compound  space group  system  functional  result
Na2AgSb  Cmcm  hydrogen at an interstitial site  r2SCAN, against HSE06's band edges  donor level below the CBM 0.32 eV; acceptor level position above Ev 0.76 eV; deepest defect level measured from the nearest band edge 0.32 eV; ΔE_form(H_i, q = +1, EF = E_VBM) for a H2 gas reservoir 0.90 eV
Ir2GeSb  P2_1/m  (001) surface  r2SCAN  surface energy γ 1.2 J m⁻²